| Crystal | Space group | System | Method | Result |
|---|---|---|---|---|
| Mo₂SSe₃ | #44 | -1% (010) biaxial strain | r2SCAN+D3(BJ) | volume 19.5 Å³/atom |
| MgLi2Sn | Fm-3m | - | PET-OMat-S (machine-learned potential) | lowest optical phonon at the zone centre (negative if imaginary) 132.2 cm⁻¹ |